Calculations on a (100)-oriented GaAlS$_{3}$ surface [C2/m, No. 12] (22.7 Å film) with DFT-PBE yield an average nearest-neighbor distance ⟨d$_{NN}$⟩ of 2.331 Å, a film thickness t from the outermost nuclear positions of 20.60 Å and a minimum nearest-neighbour distance of 2.276 Å.
With PBE+D3(BJ), we obtain for high-temperature clinoenstatite (MgSiO3) [C2/c] a computed band gap of 4.7 eV. Experiment gives MgSiO3 (enstatite, Pbca) a band gap of 8.8 eV (300 K, normal-incidence specular reflectance).
Calculations on neutral $\mathrm{V_{Bi}}$ (site 2 of 5) in Bi$_{5}$SbTe$_{6}$ [P3m1, No. 156] (36-atom cell, from the pure elements) with revPBE+D3(BJ) (remark: doubtful: it includes the strain energy of another functional's geometry) yield a ΔE$_{f}$ of 2.2 eV.
Calculations on a (110)-oriented CsTlClI surface [P4mm, No. 99] (7.0 Å film) with HSE06@PBE yield a conduction band minimum below the vacuum level of 1.5 eV.